Computed values

- Al$_7$BN$_8$ in Cm, As dopant on an Al site, an ordered alloy, on the 4b site with 4 N neighbours at a mean 1.90 Å: DD-RSH-CAM (remark: this charge state isn't settled) distance between As and its nearest neighbor N in the -4 charge state 2.12 angstrom, off-center displacement of As (charge state -4) 0.72 angstrom
- the gas-phase reaction Al(iPr-amd)Cl2 → Al(CH3)Cl2 + CH3CH(CH3)NCNCH(CH3)CH3, iPr-amd: N,N'-diisopropylacetamidinate: transition-state theory on ωB97M(2)//PBE0-D3(BJ) with Lindemann falloff (remark: the same calculation in ωB97M-V missed its lab check on main-group rates; the saddle lies below the separated products; a bond opens before this saddle, over an unknown barrier) decadic logarithm of the maximum rate coefficient in s⁻¹ at 300 °C in 100 Pa of N$_2$ -9.9
- β-Si3N4(0001) with 6.0 NH2 and 6.0 NH per nm², surface N atom (bonded to H, N and 2 Si; donating an H bond to N; 1.4 Å below the adsorbate-free surface's top heavy atom) beside reacted XeF2 (split into Xe (with no bond to the surface), F (with no bond to the surface) and F (on Si)), coverage 0.67 per nm²: r2SCAN on r2SCAN+rVV10 geometries (remark: other products may be lower) ground-state Bader charge of N -1.40 e, net Bader charge of the core-ionized nitrogen atom, core-hole charge included -1.18 e
- intermediate in the gas-phase ligand-exchange reaction ZrF$_4$ + BH$_3$ → ZrHF$_3$ + BH$_2$F, singlet, with both the old and the new bonds: PW6B95-D3(BJ)//ωB97X-D3(BJ) (remark: not checked against measurements) relative enthalpy ΔH at 298 K (isolated reactants taken as zero) -71.9 kJ/mol
- cubic BP, Si dopant on a B site, charge +1, no free-carrier scattering: HSE06 (partly with r2SCAN force constants) + T-matrix and Boltzmann transport (remark: the same calculation in r2SCAN missed its lab check on dopants that give free carriers) 300 K lattice thermal conductivity at a defect density of 1E17 cm-3 535 W/m·K, lattice thermal conductivity at 300 K for a defect concentration of 1 × 10¹⁸ cm⁻³ 526 W/m·K, lattice thermal conductivity at 300 K for a defect concentration of 1 × 10¹⁹ cm⁻³ 469 W/m·K, κ$_{latt}$(300 K) at a defect concentration of 1×10²⁰ cm⁻³ 309 W/m·K, lattice thermal conductivity (LTC) with 1 × 10^21 defects/cm^3 at T = 300 K 142 W/m·K
- gaseous BCl2(PH3), name: dichloro(phosphine)boron: ωB97M-V//ωB97X-D3(BJ) energy of the relaxed cation relative to the cation at the neutral geometry -0.49 eV, energy of the relaxed anion relative to the anion at the neutral geometry -0.71 eV
- isolated neutral Ar–Mn atom pair, lowest electronic state found, head-on collision, by centre-of-mass energy: scalar-relativistic ωB97M-V (remark: not checked against measurements) closest-approach distance at 1000 eV 0.4806 angstrom, closest-approach distance at 3000 eV 0.3212 angstrom
- (110)-twinned MnP-type NiSi with Ni replaced by W at the twin boundary, 1.47 solute atoms per nm²: LAK + Landauer transport (remark: the same calculation in r2SCAN missed its lab check on pure metals' clean boundaries; may not be converged) added area-specific resistance vs. the undoped boundary 0.4 fΩ m², specific resistance 1.59 fΩ m², ⟨R⟩, average electron reflection probability 48.8 %, G/A (Landauer) 0.3070 ×10¹⁵ S/m²
- adsorbed MoF$_6$ on clean CoSi$_2$(111) with a Si–Co–Si triple layer as the outermost layer, coverage 0.91 per nm², intact: rev-vdW-DF2 (remark: partly dissociated, with a bond stretched by over 18%; distant slab atoms move, so it may depend on the cell's size; at best metastable, as a reacted form is lower in r2SCAN+rVV10) min. d(F–Si), adsorbate F to surface Si 1.72 angstrom
- amorphous oxide with a metal composition of In:Ga:Zn = 2:1:1, O atom (bonded to 2 In and 1 Zn; 3.85 Å from the defect) at an O vacancy holding two H (charge +2; as one H on metal and a hydroxyl; the missing O was bonded to 2 In and 2 Zn; nearest metals Zn at 1.9 Å, In at 2.2 Å, In at 2.2 Å, Zn at 2.6 Å and Zn at 3.5 Å): HSE06 on r2SCAN geometries (remark: such values missed their lab check; a learned potential made the glass) oxygen-17 quadrupolar coupling C_Q 6.07 MHz
- BHOC(CH$_3$)(CHC(CH$_3$)(O))* → BOC(CH$_3$)(CHC(CH$_3$)(O))* + H* on Rh(211): harmonic transition-state theory on RPBE//rev-vdW-DF2 (remark: a bond is so stretched that an adsorbate may be little more than its pieces) log10 k$_{fwd}$ (s⁻¹) at 200 °C 12.8, log10 k$_{fwd}$ (s⁻¹) at 300 °C 12.8, log10 k$_{fwd}$ (s⁻¹) at 400 °C 12.8
- reactant complex of the gas-phase reaction Ru(C2H5)Cp(CO)2 + HOSiH2OSiH2OH → Ru(OSiH2OSiH2OH)Cp(CO)2 + C2H6, singlet; second reactant: a molecular model of a pair of neighbouring silanols; surface modeled: silica: PW6B95-D3(BJ)//ωB97X-D3(BJ) (remark: not checked against measurements) relative enthalpy ΔH at 298 K (isolated reactants taken as zero) -28.1 kJ/mol
- Si in place of Hf at the head-to-tail 90° domain wall on (011) in polar orthorhombic (Pca21) HfO2, a twin that exchanges b and c, by the operation (a,c,b), charge 0, defect at (0.5, 0.5, 0) of the non-polar parent's cell, one defect per 74 Å² of wall, wall moving with oxygen staying in its cation tetrahedron: LDA on r2SCAN+rVV10 geometries (remark: not checked against measurements; the wall slides freely from some places; only estimated from the clean wall's barrier) overall energy barrier for the domain wall to pass the defect, easier direction 0.797 eV, overall DW propagation barrier across the defect site (harder direction) 0.826 eV
- amorphous SiO$_2$ with 4.1 OH/nm², reaction O-H* + MoCl5 → O-MoCl4* + HCl at a full inhibitor layer of butyl(dimethylamino)dimethylsilane (bound by SiMe2(nBu)(NMe2) + H* → SiC6H15* + C2H7N; 2.1 per nm²), 1.45 nm² cell: r2SCAN+rVV10 (remark: not checked against measurements; from a constrained structure, not a true saddle; one patch of a glass that a learned potential made; the slab has a lower form) E$_{TS}$ relative to the separated reactants 0.50 eV, activation energy from the adsorbed state 1.17 eV, ΔE‡ shift of the TS level by the inhibitor (inhibited − uninhibited, best site on each) 0.91 eV
- Pca2_1 Hf$_{0.5}$Zr$_{0.5}$O$_2$ (011) slab in vacuum (6 cation layers), polar axis c, Hf and Zr in alternate planes, bare: r2SCAN on r2SCAN+rVV10 geometries (remark: not checked against measurements; includes the effect of the field from its faces' net charge; it may have no barrier to the lower form; only metastable) slab energy in excess of the bulk crystal divided by the total area of both surfaces 1.859 J m-2, energy above the bulk monoclinic (P21/c) polymorph 779.6 meV per cation
- surface-fluorinated monoclinic ZrO$_2$($\bar{1}$11) (F coverage: 18.0 atoms/nm²), reaction Zr* + F* + CH3OH(g) → Zr(OCH3)* + HF(g) at a top Zr atom (originally bonded to already come out onto the surface, 6.4 Å from its site, and has 6 F), in a rebuilt form of the surface, 1.33 nm² cell: rev-vdW-DF2//r2SCAN+rVV10 (remark: not checked against measurements; includes a rearrangement of the surface; the surface has many rebuilt forms, and lower ones may exist; the surface is metastable, as it has a lower form) ΔE of ligand uptake 0.46 eV